Calculated properties

Task: estimate the PBE result for ilmenite AgSbO3 (remark: doubtful: it includes the strain energy of another functional's geometry).
Answer: formation energy -0.74 eV per atom

Task: estimate the PBE result for Ga2PSb in P3m1, #156.
Answer: volume 25.3 Å³ per atom

Q: What does rigid-ion Morse (force field) give for SrCaTi2O6 in Cmcm, #63 (ε_biax = -1% in the (001) plane)?
A: The volume is 11.6 Å³ per atom.

Q: What does PBE give for GeSnC in P3m1, #156?
A: The density of states at the Fermi level is 0.309 states/eV per atom.

Q: What does PBE give for AgLiTaNbO6 in R3, #146?
A: The computed band gap is 2.29 eV.

Q: What does PBE give for Mn4N in P-43m, #215 (remark: doubtful: it includes the strain energy of another functional's geometry)?
A: The formation energy is 0.29 eV per atom.
When Mn4N (Pm-3m) is measured, the formation enthalpy is -30.75 kcal/mol (298 K).

Task: estimate the PBEsol result for Sn3SeTe2 in P-3m1, #164.
Answer: volume 29.4 Å³ per atom

Task: estimate the PBE result for Hf2WCrN2 in P4mm, #99.
Answer: volume 12.6 Å³ per atom

Task: estimate the mBJ result for In2GaBAs4 in I-4, #82 (ε_biax = +2% in the (100) plane).
Answer: mean electron effective mass 0.08 electron masses

Q: What does GW (G₀W₀@PBE) give for CaTiO3 in Amm2, #38?
A: The computed smallest direct gap is 4.645 eV.
Measurements on CaTiO3 (orthorhombic perovskite, Pnma) find a smallest direct gap of 3.5 eV (Gamma-Gamma, approximate).

Q: What does rSCAN give for WMoSe3Te in P3m1, #156?
A: The computed smallest direct gap is 1.395 eV.

Q: What does PBEsol give for rock salt CeO (ε_biax = -1.5% in the (111) plane) (remark: without LO-TO splitting)?
A: The highest zone-center phonon frequency is 388 cm⁻¹.

Q: What does PBEsol give for WMo3N4 in C2/m (-1.5% uniaxial strain along [010])?
A: The density of states within about 0.2 eV of the Fermi level is 0.440 states/eV per atom, the energy relative to the unstrained cell is 3.898 meV/atom and the uniaxial stress, positive in tension is -8.170 GPa.

Q: What does PBEsol give for NaLaTi2O6 in P4/mmm, #123?
A: The mean electron effective mass is 0.61 electron masses.

Task: estimate the PBEsol result for GePbCSn in Pmm2, #25.
Answer: density of states within about 0.2 eV of the Fermi level 0.333 states/eV per atom and mean Fermi velocity 6.524 10⁵ m/s

Task: estimate the PBEsol result for NiSi in Pmmn, #59.
Answer: longest distance from Si to its first shell of neighbours 2.367 Å